First-principles data

BaZrN2, (100) thin film, ~10 Å thick, outermost Ba replaced by Ca
functional: vdW-DF3-opt2
calculated band gap: 1.13 eV

Hg2SeTe [I-42m]
functional: r2SCANh
calculated band gap: 0.19 eV

IrNiCu2(110) surface [P4mm], 9.2 Å thin film
functional: MGGAC
calculated band gap: 0.00 eV

Ca2PdO4 [Fd-3m]
functional: HSE06
calculated band gap: 0.00 eV

LaRhAsF [P4/nmm]
functional: HSE12s
calculated band gap: 0.00 eV

Tl2TiO3 [Pnma]
functional: HSE06
remark: doubtful: the cells may differ in a second way, such as a distortion that only some of them made, so their differences needn't come from the stated change
calculated band gap: 2.21 eV

Ru2Co2NiSi10, (110) thin film, thickness t ≈ 9 Å (ordered-cell indices)
functional: HSE12
calculated band gap: 0.00 eV

SrMgZn2F8(010) surface [Cmmm], 3.5 Å thin film
functional: HSE06
calculated band gap: 5.64 eV